We ran ωB97X-D3(BJ) on the saddle point for the gas-phase MoF6 + CH3CH2OH → Mo(CH3CH2O)F5 + HF protonolysis reaction (singlet path) and found that its H-F distance (forming bond) is 1.09 Å and its H-F Mayer bond order (forming bond) is 0.58. When the gas-phase protolysis RhF6 + CH3CH(CH3)OH → Rh(CH3CH(CH3)O)F5 + HF is calculated with ωB97X-D3(BJ), the H-F distance (new bond in the second product) is 0.93 Å and the H-F Mayer bond order (new bond in the second product) is 0.97. When the complex of WO(SiCl3)F3 with HF resulting from gas-phase silyl group transfer between WOF4 and SiHCl3 (singlet) is calculated with ωB97X-D3(BJ), the H-F distance (bond that the reaction forms) is 0.96 Å and the H-F Mayer bond order (bond that the reaction forms) is 0.85. When the transition state of the gas-phase protolysis NbF5 + CH3C(O)OH → Nb(CH3C(O)O)F4 + HF (singlet path) is calculated with ωB97X-D3(BJ), the H-F distance (forming bond) is 0.98 Å and the H-F Mayer bond order (forming bond) is 0.82. We ran ωB97X-D3(BJ) on the encounter complex of InF3 and (CH3)2NNH2 in the gas-phase protolysis yielding In(CH3N(CH3)NH)F2 and HF (singlet) and found that its H-F distance (bond that the reaction forms) is 2.19 Å and its H-F Mayer bond order (bond that the reaction forms) is 0.04. We ran ωB97X-D3(BJ) on the product complex of the gas-phase protonolysis PtF6 + HN(CH3)2 → Pt(N(CH3)2)F5 + HF (triplet) and found that its H-F distance (bond that the reaction forms) is 0.95 Å and its H-F Mayer bond order (bond that the reaction forms) is 0.91.